When CCNH adsorbed on NiSi(111) exposing both Ni and Si atoms is calculated with rev-vdW-DF2, the shortest bond from adsorbate C to surface Si is 1.87 Å, the shortest bond from adsorbate C to surface Ni is 2.08 Å, the shortest bond from adsorbate N to surface Si is 1.83 Å, the shortest bond from adsorbate N to surface Ni is 2.08 Å, the C-C bond length within the adsorbate is 1.41 Å and the C-N bond length within the adsorbate is 1.47 Å.